Computed values

B2GP-PLYP-D3(BJ)//ωB97X-D3(BJ) predicts that gaseous RuOBr2 (name: dibromooxoruthenium) (remark: not checked against measurements; a ground state's spin is unsure; spin-contaminated) has a vertical ionization potential of 9.48 eV and an IP_ad of 9.40 eV.
RPBE on rescaled r2SCAN geometries predicts that a free-standing 0.94 nm thick (110) film of Rh (Fm-3m) (7 atomic layers) (remark: this method missed its lab check on elements' work functions) has a Φ of 4.58 eV.